First-principles data

compound & symmetry & method & result \\
\hline
Sr$_4$PbTeSe$_4$ & I4/m & GGA-PBEsol & static k value 20.1 \\
La$_2$YLuPSbBi$_2$ & Pm & r²SCAN & E$_{form}$ -1.32 eV atom⁻¹ \\